Computed values

In-Sn compound InSn2 [I4/mmm], (001) face, film 7.4 angstroms in thickness by MACE-MPA-0 (machine-learned potential) => surface formation energy 0.42 J/m²